Calculated properties

The V(Al)–Ge(Al) complex in w-aluminium nitride (charge +1, spin 3/2, about Cs symmetry, nucleus: Al with 4 N at 1.87 to 1.90 Å, 3.18 Å from the atom with the most spin, mean of 2 alike) was studied in PBEsol on HSE06 geometries, where its quadrupole coupling eQVzz/h of ²⁷Al equals 3.89 MHz and its net spin on the atom (in its Voronoi cell) equals 0.002 electrons. The Y(Al)–F(O) complex in sapphire (aluminum(III) oxide) (charge 0, spin 1/2, about C1 symmetry, nucleus: Al with 5 O at 1.78 to 2.11 Å, 2.73 Å from the atom with the most spin) was studied in hybrid DFT (HSE06) (remark: this charge is never the stable one), where its quadrupole coupling eQVzz/h of ²⁷Al equals -13.1 MHz, its field-gradient asymmetry η equals 0.45, its net spin on the atom (in its Voronoi cell) equals 0.300 electrons, its net s spin on the atom (in its PAW sphere) equals 0.076 electrons, its net p spin on the atom (in its PAW sphere) equals 0.076 electrons and its net d spin on the atom (in its PAW sphere) equals 0.022 electrons.